First-principles data

[RS-DDH] AgScTe2 in P-421m: calculated minimum direct band gap = 0.854 eV
[GGA-PBEsol] In3RhPd5Gd3 in Imm2: theoretical density = 10.65 g/cc, mean nearest-neighbour distance = 2.886 angstrom, a = 4.720 angstrom, lattice parameter b = 14.23 angstrom, c-axis length = 6.737 angstrom, Pd–neighbour distance averaged over the 8 closest atoms = 2.907 angstrom
[r²SCAN] TiPdAu in I4mm, -1.5% biaxial strain in the (110) plane: perpendicular strain ε⊥ along the (110) normal = 0.992 %
[r2SCAN+D3(BJ)-ATM] InGeO3 in P-31m: static dielectric constant = 9